First-principles data

When Sr2IrCd [Cm] is calculated with PBEsol, the shortest bond length from Ir to its first coordination sphere is 2.647 Å and the distance from Ir to its farthest first-shell neighbor is 2.647 Å.